We ran PBE0-D3(BJ)//ωB97X-D3(BJ) on the reaction of SiH2Cl2 with Si2Cl6 to form SiH2ClSiCl3 and SiCl4 in the gas phase (remark: not checked against measurements) and found that its 298 K activation enthalpy for the singlet channel measured from the separated-reactant asymptote is 245.2 kJ mol⁻¹. When the point defect As_N in α-silicon nitride (6c Wyckoff site, 3 Si neighbors, mean distance 1.73 Å) is calculated with r²SCAN, the As–Si nearest-neighbour bond length for charge 0 is 2.14 Å, the distance of the As atom from the lattice site, charge 0 is 0.75 Å, the As–Si nearest-neighbour bond length for charge -2 is 2.16 Å and the distance of the As atom from the lattice site, charge -2 is 0.61 Å. When the SbO(OH)⁺ + OH + 2e⁻ channel in electron ionization of gas-phase SbO(OH)2 is calculated with r²SCAN-D4//ωB97X-D3(BJ) (remark: not checked against measurements), the reaction threshold energy from thermochemistry at 0 K is 11.59 eV. When F⁻ attack on SiH(SiH3)2–H (molecular model of silicon) in water with rupture of the Si–H bond (1 M etchant, 4 more waters treated explicitly, associative channel) is calculated with B3LYP-D4/C-PCM (remark: this method missed its lab check), the Gibbs energy change at 25 °C on going from the structure at the foot of the ωB97M-V barrier to the one at its top is 121.9 kJ mol⁻¹. When the reaction Si-O + NH3 → Si-NH2 + H-O of one molecule with one Si-O bond in organosilicate glass (SiCOH) with CH2 as a quarter of its bridges (modelled as Si32C16O48H32) (lowest found in a search over such bonds) is calculated with r²SCAN+rVV10 (remark: barely checked against measurements; the glass is a bond-switching model; probably about 0.2 eV too low, to judge by coupled cluster on molecules), the relative TS energy ΔETS (w.r.t. the gas-phase reactant and guest-free glass) is 1.08 eV. When H* + Ta(CH3)Br4* → CH4* + TaBr4* on Al-terminated Al3Ta(110) is calculated with harmonic transition-state theory on RPBE//rev-vdW-DF2, the log10 of the reverse rate constant in s⁻¹ at 300 °C, per site at unit coverages is -8.8. When interstitial H in 2H-WS2 (space group P63/mmc) is calculated with G0W0 from r²SCAN + r²SCAN+rVV10 relaxation energies (remark: a charge may not be stable; not converged with the cell's size; not checked against measurements), the (+/0) charge transition level above the VBM is 1.02 eV and the (0/−) charge transition level above the VBM is 1.22 eV. When the reaction O-H* + MoO2Cl2 → O-MoOCl2(OH)* on 4H-SiC(0001), with one OH on each top Si atom (0.98 nm² cell) is calculated with optB88-vdW//r²SCAN+rVV10 (remark: not checked against measurements; on the hexagonally stacked one of this polytype's two terraces), the reaction energy before product desorption, relative to the separated reactants is -0.18 eV.